Calculated properties

Within r2SCAN, Ba$_2$Pt$_4$ZnIn$_3$ (space group P-4m2) is found to have a zz component of the Ba electric-field-gradient tensor in its principal axis system of -1.82 ×10²¹ V/m², a η$_Q$(Ba) of 0.93, a Ba NQCC (absolute value) of 10.4 MHz, a frequency of the uppermost Ba NQR line of 5.89 MHz, a zz component of the Zn electric-field-gradient tensor in its principal axis system of 3.80 ×10²¹ V/m² and a η$_Q$(Zn) of 0.00.